Simulation summary

| Crystal | System | Functional | Remark | Estimated outward kinetic energy of the ejected AlCl3 after a recoil of 2.249 eV [eV] | Estimated outward kinetic energy of the ejected AlCl3 after a recoil of 2.373 eV [eV] | Estimated outward kinetic energy of the ejected AlCl3 after a recoil of 2.514 eV [eV] | Estimated outward kinetic energy of the ejected AlCl3 after a recoil of 2.673 eV [eV] | Estimated outward kinetic energy of the ejected AlCl3 after a recoil of 3.083 eV [eV] | Estimated outward kinetic energy of the ejected AlCl3 after a recoil of 4.447 eV [eV] |
|---|---|---|---|---|---|---|---|---|---|
| (111) surface of aluminum, initially bare, with 3.6 chlorine atoms added per square nanometer | recoil ejection of AlCl from the surface, kick along the outward normal to the group fragment of 1 Al and 1 Cl as a whole, which has 2 Al-Al and 2 Al-Cl bonds to the surface and whose Al lies 1.65 Å below the highest atom, 0.83 nm² cell at 0 K | r²SCAN molecular dynamics | not checked against measurements | 0.01 | 0.03 | 0.06 | 0.12 | 0.37 | 1.46 |